First-principles data

At the rev-vdW-DF2//r²SCAN+rVV10 level, a neutral Te atom on Si's site in clean Si(001)-(2×1) (2.36 nm² simulation cell) (remark: r2SCAN+rVV10 missed its lab check; a structure isn't fully relaxed; may include the trapping of the dopant's carrier) shows an energy of the atom in the second layer relative to the ninth layer of -1.17 eV.